DFT results

compound  symmetry  case  method  work function φ [eV]
(112̄1)-oriented NdMgGa surface  P6̄2m  MgGa termination above Nd  r2SCAN  3.59